[DFT-r2SCAN] Ca2H3F in Pmc21, No. 26: ΔE_mix vs. Pnma CaF2 and Pnma CaH2 = 14.74 meV/atom
[SevenNet-l3i5+D3(BJ) (machine-learned potential)] CaHF in Pmc21, No. 26: ΔE_mix vs. Pnma CaF2 and Pnma CaH2 = 19.68 meV/atom